DFT results

TaMoS3Se (space group P3m1), +1.6% biaxial strain in the (0001) plane by r²SCAN+rVV10 => volume 20.0 Å³/atom
CdTl<sub>2</sub>Se<sub>2</sub>O<sub>6</sub> (space group R-3m, no. 166) by MACE-MPA-0 (machine-learned potential) => formation energy -1.08 eV/atom
InBN<sub>2</sub> (space group P-6m2, no. 187) by GGA-PBEsol (remark: doubtful: it includes the strain energy of another functional's geometry) => formation energy 1.07 eV/atom
alumotantite (TaAlO<sub>4</sub>), -3% (100) biaxial strain, out-of-plane dimension fixed by GGA-PBE => electron effective mass 0.88 m_e
ZrHf<sub>2</sub>S<sub>2</sub>Se<sub>4</sub>, atomically thin sheet by optB86b-vdW => electron affinity 5.14 eV
Nb<sub>2</sub>MnO<sub>6</sub> (space group P4<sub>2</sub>/mnm, no. 136) by GGA-PBEsol => electron effective mass 1.50 m_e
BAl<sub>3</sub>N<sub>2</sub>P<sub>2</sub> (space group Pm, no. 6) by GW (G0W0 from PBE) => calculated band gap 1.49 eV
chalcopyrite GaAgS<sub>2</sub> (space group I-42d, no. 122) by r2SCAN meta-GGA => melting point 1279 K [experimental value: melting point 1000 °C (single crystal, approximate, congruent)]